First-principles data

r2SCAN+rVV10 predicts that InPbSb (space group P6_3mc, no. 186) (+3% biaxial strain in the (0001) plane, other dimensions held) (remark: doubtful) has an electronic DOS in a window of about ±0.2 eV centered on the Fermi energy of 0.337 states/eV per atom.
HSE06 predicts that BaCa4Te3Se2 (space group Cm) (+1.2% biaxial strain in the (010) plane) has a largest Se–ligand distance in the first coordination shell of 3.269 angstrom and a perpendicular strain ε_⊥ along the (010) normal of -0.777 %.